DFT results

At the r²SCAN level, silver on the titanium sublattice at the γ_us configuration for (10-10) slip by 1/3[-12-10] in Ti (titanium) (P6₃/mmc) (remark: this method probably overstates the magnetism) shows a magnetic moment of the silver atom on the lattice site closest to the fault of 0.03 μB and a μ(Ag) far from the fault of 0.00 μB.